First-principles data

r2SCAN gives Cu1 O6 P2 in #15 a hole mass (at 2° from the normal to the bc plane) of 4.7 m_e and a hole mass (along b) of 26 m_e.
r2SCAN predicts that Ag4 In1 Sc1 in #191 has a states at the Fermi level of 0.54 per eV per atom.
r2SCAN+U predicts that Ba1 Co3 O14 P4 in #14 has a field gradient Vzz (Ba) of 6.98 ×10²¹ V/m², a field gradient's asymmetry (Ba) of 0.62, a quadrupole coupling size (Ba) of 39.8 MHz and a highest NQR line (Ba) of 21.2 MHz.
r2SCAN+rVV10 gives Er1 K3 S6 Sm2 in #12 an electron mass (along b) of 0.50 m_e, an electron mass (along a) of 0.50 m_e and an electron mass (normal to the ab plane) of 0.72 m_e.